With GGA-PBEsol, we obtain for AgHg2InS4 (No. 8) a formation energy of -0.3 eV/atom.

Calculations on pyrochlore scandium disilicate (No. 227) with LAK (remark: doubtful: it includes the strain energy of another functional's geometry) yield a formation energy of -3.4 eV/atom.